Computed values

At the DFT (r2SCAN) level, an O atom (bonded to 2 Ga and 1 Zn; 3.25 Å from the defect) at interstitial H (charge +1; as a hydroxyl; nearest metals Ga at 2.4 Å, Ga at 2.5 Å, Ga at 2.5 Å, Zn at 2.6 Å and Zn at 2.7 Å) in non-crystalline Ga-Zn oxide of metal composition Ga:Zn = 1:1 (remark: such values missed their lab check; a learned potential made the glass) shows a ¹⁷O C_Q of 6.41 MHz and a quadrupole asymmetry parameter η of 0.44. At the optB88-vdW//rev-vdW-DF2 level, SiI2CH2CHCH2* → CH2CHCH2* + SiI2* on Ni/Si-terminated NiSi(111) (remark: the same calculation in rev-vdW-DF2 missed its lab check; no saddle was found on the path) shows a forward barrier on the proposed reaction coordinate, measured from the adsorbed reactant of 1.33 eV. At the r²SCAN+rVV10 level, acetic acid adsorbed on amorphous SiO2 with 4.1 F per nm² (coverage 0.69 per nm², intact) (remark: not checked against measurements; one small patch, and a learned potential made the glass; the surface is metastable, as it has a lower form) shows an adsorption energy E_ads (negative = exothermic) of -0.67 eV. According to DFT (PBEsol), perovskite BaTiO3:Sn (5 Sn_Ti per 8 f.u.) (one quasi-random cell, stress-free, space group Amm2, pseudocubic axes a ≤ b ≤ c, single domain at 0 K and fixed strain) (remark: the same calculation in r2SCAN+rVV10 missed its lab check) has a static relative permittivity εr (lowest principal value) of 26.1, a median eigenvalue of the static permittivity tensor εs of 28.0 and a highest principal value of the static permittivity tensor of 30.2. At the r²SCAN+rVV10//rev-vdW-DF2 level, the dissociation step O2* → 2O* on the Si-terminated t-WSi2(112) surface (remark: the same calculation in rev-vdW-DF2 missed its lab check; it probably has a faster way to split; no saddle, as the path falls straight to the products; a reactant or product has no intact minimum) shows an energy of the highest point on the proposed path relative to the gas-phase reactant of -2.86 eV. According to rev-vdW-DF2, a 2-atom platinum nucleus on the clean monoclinic HfO2(-111) surface (lowest form found, unreacted with the surface) (remark: the same calculation in r2SCAN+rVV10 missed its lab check; rests on an intact structure that is metastable against reacting with the surface; a lower structure may have been missed) has an average adatom–adatom binding energy per atom of the cluster, isolated-adatom reference (positive = attractive) of 0.56 eV and an adatom detachment energy (one atom, final state an isolated adatom) of 1.12 eV. At the DFT (r2SCAN) level, La substituting for Si in a stack of amorphous SiO2 sandwiched between Mo(110) electrodes, with 1.8 nm⁻² of excess O (8.7 Å from the electrode's outer plane at interface 1, in the amorphous SiO2, at a site bonded to 4 O, 8.9×10¹³ per cm²) (remark: one site in one model; includes a wider rearrangement of the stack; a lone defect's would differ; not checked against measurements) shows a formation energy at the electrode's Fermi level (against double hcp La and Si) of 0.84 eV. At the r²SCAN-D4/SMD//B3LYP-D4 level, the aqueous cleavage of the Si-N bond of Si(NH2)(OH)2-N(SiH3)2 (a cluster model of silicon nitride) by HF2⁻ (3 further explicit waters, etchant at 1 mol/L, associative path) (remark: this method missed its lab check; probably overstates the barrier, as another protonated group would leave first; ωB97M-V's Si-N barriers are far below those from measured etch rates) shows a largest free energy barrier at 25 °C measured from the reactants or any preceding minimum of 53.6 kJ/mol and a base-10 logarithm of the per-bond Eyring rate in s⁻¹ at 25 °C and an etchant concentration of 1 mol L⁻¹ of 3.4. According to DFT (LDA), perovskite BaSnO3 (stress-free, space group I4/mcm, pseudocubic axes a ≤ b ≤ c) (remark: this method missed its lab check; its symmetry isn't settled) has an a of 4.083 Å, a lattice constant b of 4.083 Å, a lattice constant c of 4.089 Å and a V_cell/Z of 68.18 Å³. According to B3LYP-D4/C-PCM with no outer waters, the aqueous [SbF3(OH)2]²⁻ ion (distorted square pyramidal, singlet) has a highest harmonic vibrational frequency of 3775 cm⁻¹. At the rev-vdW-DF2 level, the conversion of adsorbed CH3CNCH3 and adsorbed oxygen into adsorbed CH3NCCH2 and adsorbed OH on Ru(10-11) (remark: not checked against measurements) shows a ΔE of reaction with adsorbates at infinite separation of 0.30 eV. At the DFT (r2SCAN) level, an O atom (bonded to 1 In and 3 Zn at 1.96 to 2.24 Å) in non-crystalline In-Zn oxide of metal composition In:Zn = 1:5 (defect-free, quenched sample 1) (remark: such values missed their lab check; a learned potential made the glass) shows a ¹⁷O C_Q of -1.73 MHz and a quadrupole asymmetry parameter η of 0.67.